Calculated properties

1. pseudomorphic Ag/TaC(100) with a clean substrate surface: r²SCAN+rVV10 film strain from lattice mismatch, own FCC (100) reference (+ = tensile, − = compressive) 9.2 %, ε_∥ relative to bcc (100) at the same atomic volume (+ tensile, − compressive) -2.7 %
2. pseudomorphic Zr on TiN(111) with a full monolayer of O on the next N sites: r²SCAN+rVV10 film strain from lattice mismatch, own HCP (0001) reference (+ = tensile, − = compressive) -7.6 %
3. pseudomorphic Pb on bare ZrN(100): r²SCAN+rVV10 film strain from lattice mismatch, own FCC (100) reference (+ = tensile, − = compressive) -7.6 %
4. pseudomorphic Ru on the (100) surface of fcc Co: r²SCAN+rVV10 in-plane misfit strain with respect to fcc (100) of the same atomic volume (positive in tension) -7.1 %
5. pseudomorphic Zr on bare cubic TaN(100): r²SCAN+rVV10 in-plane misfit strain with respect to fcc (100) of the same atomic volume (positive in tension) -3.2 %
6. fully strained (unrelaxed in-plane) epitaxial Mo layer on Rh(100): r²SCAN+rVV10 equibiaxial mismatch strain ε_xx = ε_yy relative to the film's own bcc (100) (tensile > 0) -14.8 %, in-plane misfit strain with respect to fcc (100) of the same atomic volume (positive in tension) -4.3 %
7. pseudomorphic Os on Zr(0001): r²SCAN+rVV10 film strain from lattice mismatch, own HCP (0001) reference (+ = tensile, − = compressive) 18.4 %
8. pseudomorphic Nb/ZrN(100) with a clean substrate surface: r²SCAN+rVV10 equibiaxial mismatch strain ε_xx = ε_yy relative to the film's own bcc (100) (tensile > 0) -1.7 %
9. pseudomorphic Co on bare c-TaN(100): r²SCAN+rVV10 ε_∥ relative to bcc (100) at the same atomic volume (+ tensile, − compressive) 12.3 %
10. fully strained (unrelaxed in-plane) epitaxial Re layer on Pt(111): r²SCAN+rVV10 film strain from lattice mismatch, own HCP (0001) reference (+ = tensile, − = compressive) 0.9 %
11. pseudomorphic Al on Ag(111): r²SCAN+rVV10 film strain from lattice mismatch, own FCC (111) reference (+ = tensile, − = compressive) 2.2 %
12. fully strained (unrelaxed in-plane) epitaxial Ir layer on Co(0001): r²SCAN+rVV10 film strain from lattice mismatch, own FCC (111) reference (+ = tensile, − = compressive) -9.1 %
13. pseudomorphic Zr on bare ZrN(100): r²SCAN+rVV10 in-plane misfit strain with respect to fcc (100) of the same atomic volume (positive in tension) 1.0 %
14. fully strained (unrelaxed in-plane) epitaxial Nb layer on Pt(100): r²SCAN+rVV10 equibiaxial mismatch strain ε_xx = ε_yy relative to the film's own bcc (100) (tensile > 0) -15.7 %, in-plane misfit strain with respect to fcc (100) of the same atomic volume (positive in tension) -5.4 %
15. fully strained (unrelaxed in-plane) epitaxial Re layer on Ir(111): r²SCAN+rVV10 film strain from lattice mismatch, own HCP (0001) reference (+ = tensile, − = compressive) -1.5 %
16. fully strained (unrelaxed in-plane) epitaxial Zn layer on Au(100): r²SCAN+rVV10 ε_∥ relative to bcc (100) at the same atomic volume (+ tensile, − compressive) -5.0 %
17. fully strained (unrelaxed in-plane) epitaxial Zr layer on V(100): r²SCAN+rVV10 in-plane misfit strain with respect to fcc (100) of the same atomic volume (positive in tension) -7.2 %
18. fully strained (unrelaxed in-plane) epitaxial Zr layer on Ti(0001): r²SCAN+rVV10 film strain from lattice mismatch, own HCP (0001) reference (+ = tensile, − = compressive) -9.5 %
19. pseudomorphic Rh on Ru(0001): r²SCAN+rVV10 film strain from lattice mismatch, own FCC (111) reference (+ = tensile, − = compressive) 0.7 %
20. pseudomorphic Ir on Cu(111): r²SCAN+rVV10 film strain from lattice mismatch, own FCC (111) reference (+ = tensile, − = compressive) -7.1 %
21. pseudomorphic Zn on Ta(100): r²SCAN+rVV10 ε_∥ relative to bcc (100) at the same atomic volume (+ tensile, − compressive) 7.9 %
22. fully strained (unrelaxed in-plane) epitaxial Au layer on Fe(100): r²SCAN+rVV10 film strain from lattice mismatch, own FCC (100) reference (+ = tensile, − = compressive) -1.5 %
23. pseudomorphic Co on TiN(111) with a full monolayer of O on the next N sites: r²SCAN+rVV10 film strain from lattice mismatch, own HCP (0001) reference (+ = tensile, − = compressive) 21.2 %
24. fully strained (unrelaxed in-plane) epitaxial Ti layer on Pt(110): r²SCAN+rVV10 in-plane misfit strain with respect to fcc (110) of the same atomic volume (positive in tension) -4.1 %
25. fully strained (unrelaxed in-plane) epitaxial Nb layer on V(100): r²SCAN+rVV10 equibiaxial mismatch strain ε_xx = ε_yy relative to the film's own bcc (100) (tensile > 0) -9.7 %, in-plane misfit strain with respect to fcc (100) of the same atomic volume (positive in tension) 1.4 %
26. pseudomorphic Rh on TiN(111), with a full layer of O in the places of the next N: r²SCAN+rVV10 film strain from lattice mismatch, own FCC (111) reference (+ = tensile, − = compressive) 11.5 %
27. pseudomorphic Ir/TaC(100) with a clean substrate surface: r²SCAN+rVV10 film strain from lattice mismatch, own FCC (100) reference (+ = tensile, − = compressive) 16.2 %, ε_∥ relative to bcc (100) at the same atomic volume (+ tensile, − compressive) 3.5 %
28. fully strained (unrelaxed in-plane) epitaxial W layer on Al(110): r²SCAN+rVV10 in-plane misfit strain with respect to fcc (110) of the same atomic volume (positive in tension) 0.2 %
29. fully strained (unrelaxed in-plane) epitaxial Ag layer on Mg(0001): r²SCAN+rVV10 film strain from lattice mismatch, own FCC (111) reference (+ = tensile, − = compressive) 10.2 %
30. fully strained (unrelaxed in-plane) epitaxial Ir layer on W(100): r²SCAN+rVV10 film strain from lattice mismatch, own FCC (100) reference (+ = tensile, − = compressive) 16.6 %, ε_∥ relative to bcc (100) at the same atomic volume (+ tensile, − compressive) 3.9 %
31. pseudomorphic Zn/TiC(100) with a clean substrate surface: r²SCAN+rVV10 ε_∥ relative to bcc (100) at the same atomic volume (+ tensile, − compressive) 0.1 %
32. fully strained (unrelaxed in-plane) epitaxial Os layer on Ag(110): r²SCAN+rVV10 in-plane misfit strain with respect to fcc (110) of the same atomic volume (positive in tension) 6.8 %